Computed values

Formula & Space group & Theory & Remark & Highest optical phonon frequency at Γ [cm^-1] \\
\hline
YFCl$_2$ & No. 194 & HSE06+D3 & without LO-TO splitting & 390 \\
Ti$_4$N$_2$PAs & No. 187 & DFT (PBEsol) & without LO-TO splitting & 562 \\
NbTlO$_3$ & No. 160 & HSE06 hybrid DFT & without LO-TO splitting & 647 \\
Al$_2$Ga$_2$In$_3$Sb$_7$ & No. 160 & DFT (PBEsol) & without LO-TO splitting & 316 \\